optB88-vdW predicts that C₁₄N₂H₆SeS (P1, #1) (remark: doubtful: it includes the strain energy of another functional's geometry) has an energy of mixing from C7NH3S and C7NH3Se in the P1 structure of 0.493 meV/atom.